DFT results

Task: estimate the r2SCAN result for La2MnCo17Ge4Si4 [Fmmm].
Answer: density 7.99 g/cm³, energy above competing phases 71 meV/atom, cohesive energy 4.78 eV/atom and states at Fermi level 0.49 per eV per atom

Task: estimate the r2SCAN result for CaGa5Si3 [P4/nmm].
Answer: net moment 0.0 μB per atom

Task: estimate the r2SCAN result for the TaHf2C2N(110) surface [P4/nmm].
Answer: work function 2.9 eV

Q: What does r2SCAN give for MgZnTe2 [I-42d]?
A: The shear modulus is 18 GPa and the Young's modulus is 48 GPa.

Task: estimate the PBEsol result for the (131) surface of Ti3BO [Cmcm].
Answer: surface energy 2.4 J/m²

Task: estimate the r2SCAN+rVV10 result for ZrSb [Fm-3m].
Answer: density 7.16 g/cm³, energy above competing phases 138 meV/atom, cohesive energy 5.09 eV/atom and states at Fermi level 0.64 per eV per atom

Q: What does r2SCAN give for ZrPtAg2O5 [Cmcm]?
A: The energy of formation is -1.4 eV per atom.

Q: What does OFR2 give for Al3Co9Fe4 [Pm-3m]?
A: The energy of formation is -0.3 eV per atom.

Q: What does r2SCAN give for MnTa2C [P6_3/mmc] (remark: the magnetic order is undecided)?
A: The net moment is 0.9 μB per atom.

Task: estimate the r2SCAN+rVV10 result for YbSiBr6 [P-1].
Answer: volume 35 Å³ per atom

Q: What does r2SCAN+rVV10 give for Cu4SO4Se [P4/nbm]?
A: The volume is 14 Å³ per atom.

Q: What does r2SCANh give for Y2CaO4 [Fd-3m]?
A: The computed band gap is 5.7 eV.

Task: estimate the r2SCAN+rVV10 result for V2SiSe5 [P-1].
Answer: density 4.76 g/cm³, energy above competing phases 46 meV/atom, cohesive energy 4.30 eV/atom and states at Fermi level 0.19 per eV per atom

Task: estimate the r2SCAN result for Au2PtO5 [P-1].
Answer: density 11.08 g/cm³, energy above competing phases 90 meV/atom and cohesive energy 3.58 eV/atom

Task: estimate the r2SCAN result for AuTaO4 [Cmmm].
Answer: volume 14 Å³ per atom

Q: What does r2SCAN give for Al2GaCuO5 [C2/m]?
A: The density is 4.91 g/cm³, the energy above competing phases is 49 meV/atom and the cohesive energy is 5.59 eV/atom.

Task: estimate the r2SCAN+U result for Mn2Cu4CaO8 [I4/mmm].
Answer: shear modulus 45 GPa and Young's modulus 121 GPa

Task: estimate the r2SCAN+rVV10 result for Zn [I4/mmm].
Answer: net moment 0.0 μB per atom

Task: estimate the r2SCAN result for SrRu4O12 [Im-3].
Answer: volume 12 Å³ per atom

Q: What does r2SCAN give for Al5Mo3Ti2 [R-3m]?
A: The density is 5.56 g/cm³, the energy above competing phases is 269 meV/atom, the cohesive energy is 4.54 eV/atom and the states at Fermi level is 0.64 per eV per atom.

Q: What does PBEsol+DMFT at 600 K with J = 0.9 eV and a fixed double counting, paramagnetic give for Al2CoFe [P2/m] (j: 0.9, double counting: fixed, bands: pbesol, kelvin: 600)?
A: The paramagnet's gap by DMFT is 0.0 eV, the mass enhancement by DMFT is 2.15, the electronic heat capacity coefficient γ by DMFT, per formula unit is 19.2 mJ/(mol K²), the paramagnet's largest lasting local moment along one axis by DMFT is 0.90 μB and the largest instantaneous local moment along one axis by DMFT is 1.88 μB.

Task: estimate the r2SCAN result for Pd15Fe3Th2 [P4/mmm].
Answer: largest atomic moment 3.69 μB, magnetisation 0.00 T, size of the spin polarisation at Fermi level 0.00 % and lead of parallel spins over the best other order -10 meV per magnetic atom

Task: estimate the r2SCAN result for Sn3Mn5Zr2 [R3m].
Answer: net moment 1.7 μB per atom

Task: estimate the r2SCAN result for Zn4YGe2 [Cmc2_1].
Answer: volume 18 Å³ per atom

Q: What does r2SCAN+rVV10 give for Ga2SnO3 [P21/m]?
A: The computed band gap is 0.8 eV.

Q: What does r2SCAN give for TaGa2O5 [Pca2_1]?
A: The computed band gap is 3.2 eV.

Task: estimate the r2SCAN result for RuMnZr4O [F-43m].
Answer: density 7.51 g/cm³, energy above competing phases 47 meV/atom, cohesive energy 6.07 eV/atom and states at Fermi level 0.63 per eV per atom

Task: estimate the HSE06 result for MoNbBa2O6 [Fm-3m].
Answer: computed least direct gap 1.55 eV, density 6.81 g/cm³ and energy above competing phases -22 meV/atom

Task: estimate the r2SCAN result for SiB10P10 [I4_1md].
Answer: volume 12 Å³ per atom

Task: estimate the r2SCAN+U result for MgCa4O5 [C2/m].
Answer: net moment 0.0 μB per atom

Q: What does r2SCAN give for RbTiCdAs2 [P4222] (remark: the magnetic order is undecided)?
A: The largest atomic moment is 0.81 μB, the magnetisation is 0.08 T, the size of the spin polarisation at Fermi level is 100 % and the lead of parallel spins over the best other order is 0.0 meV per magnetic atom.

Q: What does r2SCAN give for PdMn3 [P6_3/mmc]?
A: The shear modulus is 54 GPa and the Young's modulus is 138 GPa.